First-principles data

We ran GGA-PBEsol on Al4GaN3O3 [Pmm2, #25] and found that its shear modulus (Hill average) is 60.94 GPa, its Young's modulus (Hill average) is 156.9 GPa, its highest zone-centre vibration of the computed cell is 996.5 cm⁻¹, its energy of mixing from Al5N3O3 and Ga5N3O3 in the Pmm2 structure is -37.87 meV/atom, its Poisson's ratio (Hill average) is 0.288 and its longitudinal speed of sound in a polycrystal is 7.652 km/s.
We ran GGA-PBEsol on Mg3Ga2O6 [R3m, #160] (biaxially strained by -2.4% in the (0001) plane) and found that its calculated band gap is 2.9 eV.
We ran GGA-PBEsol on ordered Mg0.8Zn0.2Se [R3m, #160] and found that its volume is 25 Å³ per atom.
We ran HSE06+D3(BJ) on Sb2PS2 [C2/m, #12] and found that its formation energy is -0.3 eV per atom.